First-principles data

Task: estimate the DFT (PBEsol) result for ordered TiTa0.5Nb0.5Co2Al2 [#8].
Answer: atomic volume 13.6 Å³ per atom

Q: What does HISS give for RbNaRhF6 [#149] (remark: without LO-TO splitting)?
A: The highest-frequency Γ mode without LO–TO splitting is 620 1/cm.

Q: What does vdW-DF-cx give for C24H28N2O4 [#15] (remark: doubtful)?
A: The mh* (harmonic average over directions) is 4.087 m₀.

Task: estimate the PBEsol+DMFT result for W5Co2Ni5 [#12].
Answer: largest persistent d-electron local moment in the paramagnet 0.227 μB, highest instantaneous on-site magnetic moment of the d electrons 1.469 μB and mass enhancement m*/m 1.283